ωB97X-D3(BJ) gives gaseous Nb(SiH3)Cl4 (name: tetrachloro(silyl)niobium) a largest chlorine–niobium–silicon bond angle of 117 degrees.